Calculated properties

Q: What does r2SCAN give for H interstitial in amorphous InGaZnO₄ (cooling rate 3 K/ps) (q = +1, hydroxyl site: O coordinated by In (2.11 Å), In (2.14 Å), next O 1.93 Å away from H) (remark: a learned potential made the glass; this method's wavenumbers just missed their lab check)?
A: The harmonic ν(O-H) is 3425 cm⁻¹, the interatomic distance of the O–H bond is 0.980 angstrom and the net atomic charge of H from Bader analysis is 0.60 e.